DFT results

According to CCSD(T)//ωB97X-D3(BJ), the gas-phase ion-pair dissociation e⁻ + MgBr(NH2) → Mg(NH2)⁺ + Br⁻ + e⁻ (remark: not checked against measurements) has a thermochemical threshold energy at 0 K of 8.05 eV.
According to r2SCAN+rVV10, the reaction Al* + 3 F* + 2 HI(g) → Al vacancy + AlFI2(g) + 2 HF(g) at a top Al atom (originally bonded to 5 F) on alpha-AlF3 (01-12), 5-fold coordinated site (1.92 nm² cell) (remark: this method missed its lab check on which materials etch) has an overall reaction energy per atom removed of 6.34 eV.
At the ωB97M-V//ωB97X-D3(BJ) level, the dissociation of an isolated WHCl4 molecule into WCl4 and H⁻ upon capture of a free electron (remark: not checked against measurements) shows a thermochemical threshold energy at 0 K of 1.06 eV.
According to LAK on r2SCAN geometries, an O atom (bonded to 2 In and 1 Ga; to 2 In and 2 Ga without the defect; 3.22 Å from the defect) at an O vacancy (charge 0; the missing O was bonded to 1 In, 1 Ga and 2 Zn; nearest metals Zn at 1.4 Å, Zn at 1.7 Å, In at 2.3 Å, Ga at 2.7 Å and Ga at 3.1 Å) in amorphous InGaZnO4 quenched at 3 K/ps (remark: such values missed their lab check; a learned potential made the glass; includes a lasting rearrangement of the glass) has a quadrupole coupling C_Q of ¹⁷O of 2.54 MHz.